Simulation summary

At the DFT-r2SCAN level, OsCr7Pb8O32 (P1) (element: Os) shows a mean screening shift of the Os 4f7/2 core level of 0.99 eV.